DFT results

When the reaction Mo(CH2CHCH2)Cp(CO)2* → Mo(cyclo[CCHCHCHCH])(CH2CHCH2)(CO)2* + H* on Mo(110) precovered with 9.1 CO per nm² (1.75 nm² surface supercell) is calculated with rev-vdW-DF2 (remark: this method missed its lab check on clean surfaces' barriers; the barrier may be far too high, as the path may not begin at the reactant's lowest pose), the activation energy from the adsorbed reactant is 2.26 eV and the ΔΔE_TS (covered − clean, each vs. gas phase) is 3.50 eV.
We ran r2SCAN ΔSCF on r2SCAN+rVV10 geometries on a surface O atom (bonded to Si, and to Y of the adsorbate; 0.2 Å below the adsorbate-free surface's top heavy atom) beside the adsorbed product of the step O-Y(MeCp)2* + O3 → O-Y(MeCp)(MeCpO3)* (earlier: Y(MeCp)3 binds at O-H and loses MeCp as MeCpH) on silanol-terminated SiO2 (α-cristobalite, (101) face) with 4.9 single ≡Si–OH sites per nm² (surface coverage 0.61 nm⁻²) (remark: its lab check passed, but had no case like this; the product may have lower forms) and found that its BE(O 1s) relative to E_vac of the surface prior to adsorption (single-line experimental calibration) is 535.93 eV, its E_B(O 1s) − E_B(substrate O 1s) is -2.04 eV, its O 1s initial-state shift vs. the substrate line is -1.33 eV and its O 1s final-state shift vs. the substrate line is -0.71 eV.
We ran PBEsol on rescaled r2SCAN geometries on Br at an interstitial site (Br_i) in tantalum (Ta) [Im-3m, cubic] (at 1 bar Br2, assuming no compound formation) (remark: not checked against measurements) and found that its log₁₀ c_eq (dissolved Br atoms per host atom, T = 100 °C) is -57.0, its log₁₀ c_eq (dissolved Br atoms per host atom, T = 400 °C) is -33.7 and its log₁₀ c_eq (dissolved Br atoms per host atom, T = 800 °C) is -22.8.
When interstitial Ti in diamond-cubic Ge [Fd-3m] (at the measured lattice, charge +1, spin 3/2, about Td symmetry, nucleus: Ge with 4 Ge at 2.45 Å, 6.33 Å from the atom with the most spin, mean of 24 alike) is calculated with HSE06 (remark: the isotropic part lacks core polarization), the ⁷³Ge Fermi contact hyperfine interaction is -0.74 MHz and the ⁷³Ge anisotropic hf coupling A_aniso (A∥ = A_iso + 2A_aniso) is -0.05 MHz.
When Be on B's site next to a vacancy of N in h-BN [P63/mmc] (at the measured lattice, charge +2, atom: B with 2 N at 1.33 to 1.34 Å, 1.9 Å from the defect) is calculated with r2SCAN ΔSCF (remark: such values missed their lab check, which had only other elements), the initial-state contribution to the B 1s core-level shift relative to the perfect crystal is 3.78 eV.
We ran HSE06 ΔSCF on r2SCAN+rVV10 geometries on an F atom (in F4Ta; bonded to Ta, and to Hf of the surface; F-Ta 2.13 Å, F-surface Hf 2.08 Å) of reacted TaF5 (split into F4Ta (on Hf and O) and F (on Hf)) on clean monoclinic HfO2(-111) surface (surface coverage 0.76 nm⁻²) (remark: its lab check passed, but had no case like this; other products may be lower) and found that its BE(F 1s) relative to E_vac of the surface prior to adsorption (single-line experimental calibration) is 690.31 eV.
When an O atom (bonded to 2 In and 2 Zn; 2.39 Å from the defect) at interstitial H (charge -1; as H on metal; nearest metals In at 1.8 Å, Zn at 2.4 Å, Zn at 2.5 Å, In at 2.8 Å and Zn at 3.0 Å) in amorphous In-Ga-Zn oxide (In:Ga:Zn = 2:1:3) is calculated with r2SCAN (remark: not checked against measurements; a learned potential made the glass; usually not the lowest form at this charge; without the cell's charged background, about 0.2 eV higher per unit of positive charge; with the core hole its sign may differ), the initial-state contribution to the O 1s binding energy shift from the average over O atoms in the defect-free film is 0.09 eV and the initial-state O 1s core-level binding energy shift relative to the same atom in the defect-free structure is -0.13 eV.
We ran transition-state theory on HSE06//r2SCAN+rVV10 with r2SCAN+rVV10's prefactor on a single Ge adatom on monolayer MoTe2 (remark: the same calculation in r2SCAN+rVV10 missed its lab check on barriers; functionals disagree on its spin; only a scale, as the barrier is under 3 kT) and found that its surface-diffusion hop rate per path, lowest-barrier direction, 250 °C is 2.9e+10 s⁻¹ and its surface-diffusion hop rate per path, lowest-barrier direction, 400 °C is 4.9e+10 s⁻¹.
We ran HSE06 on r2SCAN geometries on an O atom (bonded to 1 In and 3 Zn; 3.36 Å from the defect) at an O vacancy (charge 0; the missing O was bonded to 2 In, 1 Ga and 1 Zn; nearest metals In at 1.7 Å, In at 1.9 Å, Zn at 2.6 Å, Ga at 3.2 Å and Ga at 3.3 Å) in amorphous mixed oxide of indium, gallium and zinc in the atomic proportions 5:1:3 (remark: such values missed their lab check; a learned potential made the glass) and found that its ¹⁷O NMR quadrupolar coupling parameter C_Q is 2.82 MHz.
When the reaction Ru(acac)3* → Ru(CH3C(O)CHC(CH2)O)(acac)2* + H* on Ru(0001) precovered with 5.0 CH3 per nm² (1.59 nm² cell, acac: acetylacetonate) is calculated with harmonic transition-state theory on r2SCAN+rVV10//rev-vdW-DF2 (remark: the same calculation in rev-vdW-DF2 missed its lab check on clean surfaces' barriers; any barrier to entering the layer is left out; may be too fast, as any rise to the separated fragments isn't counted), the log10 of the reactive sticking probability at 300 °C, assuming no blocking by the layer is 0.0.
When the aqueous [V(H3SiO4)(H2O)5]²⁺ ion (octahedral, triplet, ligand bound by 1 O, protonated at O ×3; ligand, in any protonation state: silicate) is calculated with B3LYP-D4/C-PCM with no outer waters, the maximum harmonic vibrational wavenumber is 3816 cm^-1.
When Al on Si's site next to C on Si's site in 3C-SiC [F-43m] (3C polytype, charge 0, spin 1/2, about Cs symmetry) is calculated with DD-PBE0 on HSE06 geometries, the net unpaired spin on all aluminum atoms combined is 0.05 electrons, the net unpaired spin on all carbon atoms combined is 0.90 electrons and the net unpaired spin on all silicon atoms combined is 0.05 electrons.
We ran RPBE on rescaled r2SCAN geometries on a free-standing 0.46 nm thick (10-10) film of Al3Ir [P63/mmc] (4 atomic layers, both faces Al-terminated) (remark: not checked against measurements; partly reconstructed from the ideal cut) and found that its excess energy with respect to bulk at 0 K with metallic aluminum as the reference for surplus atoms is 0.520 eV/atom and its surface energy per nominal area at 0 K (excess atoms referenced to Al metal) is 1.23 J/m2.
When the etch step *Ta + *OH + HCl(g) → *Ta-Cl + H2O(g) (HCl turning OH into H2O) on amorphous Ta2O5 surface with an OH density of 4.7 nm⁻² (surface unit cell of 1.27 nm²) is calculated with HSE06-D3(BJ)//r2SCAN+rVV10 (remark: not checked against measurements; a better way to the gas may need less; one patch of a glass that a learned potential made; the surface is metastable, as it has a lower form), the ΔE_des of the gaseous product is 1.24 eV.
When an Al–Ge defect pair (AlZr–GeZr) in m-zirconia (charge 0, spin 1/2, about C1 symmetry, nucleus: Al with 6 O at 1.88 to 2.01 Å, part of the defect, 1.93 Å from the atom with the most spin) is calculated with PBEsol on HSE06 geometries (remark: a lower, rearranged state exists), the ²⁷Al C_Q is 3.62 MHz and the net spin within the atom's Voronoi cell is -0.006 electrons.
When the reaction Rh(CH2CHCH2)(CO)2* → Rh(CH2CHCH)(CO)2* + H* on Si-terminated MnP-type RhSi(011) (axes b < a < c) precovered with 12.6 Si per nm² (1.58 nm² surface supercell) is calculated with rev-vdW-DF2 (remark: this method missed its lab check on clean surfaces' barriers; the surface itself rearranges; the search may have missed a lower arrangement of the layer), the apparent activation energy relative to the gas-phase reactant is -0.69 eV.
When F at an interstitial site (F_i) in bixbyite indium oxide [Ia-3, cubic] (M_tot = 1 μ_B at q = 0, M_tot = 0 μ_B at q = -1) is calculated with DD-r2SCAN (remark: one vibration describes it poorly; the host also self-traps holes; from an extrapolated curve; such barriers missed their lab check, and real ones can be far lower), the classical barrier to hole trapping by the defect in charge state -1, from configuration-coordinate curves is 0.02 eV and the nonradiative hole capture barrier in the Marcus approximation, charge state -1 before capture is 0.00 eV.
We ran PBEsol on antipolar orthorhombic (Pbca) HfO2 with La on 3.12% of the cation sites, Y on 3.12% of the cation sites and compensating vacancies on 1.56% of the O sites (stress-free, one quasi-random Hf30LaYO63 cell) (remark: not checked against measurements) and found that its total energy relative to the ferroelectric orthorhombic phase (Pca21) is -14.8 meV per formula unit.
When an H interstitial near the interface of fully strained Al0.5Ga0.5N on GaN(0001) (defect 2.7 Å deep in GaN from interface 1, gallium face (0001) in contact with Al0.5Ga0.5N, attached to 1 N when its charge is +1 and 3 Ga when it is -1) is calculated with TASK (remark: one site in one model; a metastable level in HSE06; the same calculation in HSE06 missed its lab check), the ε(0/-1) − E_VBM, GaN is 1.48 eV.
When an Ir substitutional on Ti (IrTi) in tetragonal strontium titanate [I4/mcm, tetragonal] (M_tot = 2 μ_B at q = +1, M_tot = 1 μ_B at q = 0) is calculated with DD-r2SCAN (remark: depends on the cell's size; may include a distortion of the host itself), the mass-weighted displacement ΔQ between charge states +1 and 0 is 1.55 amu^½ Å and the max. atomic displacement, +1/0 is 0.08 Å.
We ran r2SCAN+rVV10 on SiHMe3 adsorbed on bare GaN(10-10) (coverage 1.01 per nm², reacted: split into SiC2H7 (on N) and CH3 (on Ga), 1 Si-C bond opened) (remark: not checked against measurements; other products may be lower) and found that its ΔE_ads, reactive, from the gas phase (exothermic < 0) is -2.74 eV.
When substitutional Ge on the As site at the Ga core of the Lomer edge dislocation in gallium arsenide (GaAs) [F-43m, cubic] (Burgers vector 1/2⟨110⟩, line along ⟨110⟩, glide plane (001), core structure: 5/7 ring, one defect per 16.0 Å of line) is calculated with r2SCAN (remark: the crystal between the cell's cores is strongly sheared), the shortest interatomic distance from Ge in the bulk crystal (charge state -1) is 2.40 Å and the Löwdin atomic charge on Ge in the bulk (q = -1) is -0.16 e.
When the recoil ejection of O from the surface of bare anatase TiO2(001) (PKA: O with 2 O–Ti bonds to the surface, depth from topmost atom: 0.01 Å, E_PKA = 10.17 eV, direction: outward normal, cell: 1.28 nm², temperature: 0 K, one trajectory) is calculated with r2SCAN molecular dynamics, the strongest attractive force pulling the oxygen atom back towards the surface is 5.14 eV/Å, the upward shift of the oxygen atom where the force is largest is 1.16 Å, the trajectory angle to the surface normal upon detachment of the oxygen is 35 degrees, the kinetic energy of O parallel to the surface at the moment of escape is 0.35 eV, the E_kin of the slab at the instant the ejected O clears the surface is 1.58 eV and the largest displacement of any substrate atom when the oxygen atom breaks free of the surface is 0.50 Å.
We ran r2SCAN on an O atom (neighbours Ga at 1.83 Å (which has 4 O), Zn at 1.85 Å (3 O), Zn at 2.01 Å (4 O); 2.59 Å from the defect) at an O vacancy (charge 0; the missing O was bonded to 2 Ga and 1 Zn; nearest metals Ga at 1.5 Å, Ga at 1.6 Å, Zn at 2.4 Å, Ga at 3.3 Å and Zn at 3.5 Å) in amorphous In-Ga-Zn oxide (In:Ga:Zn = 1:3:6) (remark: not checked against measurements; a learned potential made the glass; with the core hole its sign may differ) and found that its initial-state contribution to the O 1s binding energy shift from the average over O atoms in the defect-free film is -0.03 eV and its initial-state O 1s core-level binding energy shift relative to the same atom in the defect-free structure is 0.45 eV.